crystal; case; functional; remark; Fermi level above the amorphous In3GaZn2O8 VBM at which charge states +1 and 0 have equal formation energy [eV]
near-interface Ga_Hf in an a-HfO2/a-In3GaZn2O8 stack; d = 5.8 Å from interface 2 into a-HfO2, local coordination 6 × O; TASK; "one site in one model; a metastable level in HSE06; involves a charge at which the stack's own anions bond to each other; the same calculation in HSE06 missed its lab check"; 0.63